Simulation summary

Crystal & Space group & Case & Method & Remark & ¹⁷⁷Hf Fermi contact hyperfine interaction [MHz] & ¹⁷⁷Hf dipolar HFC A$_{dip}$ (A∥ = A$_{iso}$ + 2A_dip) [MHz] \\
\hline
HfZrO4 & Pc & Al on Zr's site next to W on Hf's site, polar orthorhombic phase, Hf and Zr in alternate (001) planes, charge -1, spin 1, about C1 symmetry, nucleus: Hf with 7 O at 2.05 to 2.24 Å, 3.46 Å from the atom with the most spin & PBEsol on HSE06 geometries & hardly checked against measurements for such a metal; the isotropic part lacks core polarization & 7.76 & 0.34 \\
monoclinic HfO2 & P21/c & Tc on Hf's site, charge 0, spin 3/2, about C1 symmetry, nucleus: Hf with 7 O at 2.04 to 2.22 Å, 3.17 Å from the atom with the most spin & PBEsol on HSE06 geometries & hardly checked against measurements for such a metal; the isotropic part lacks core polarization & 12.0 & 0.56 \\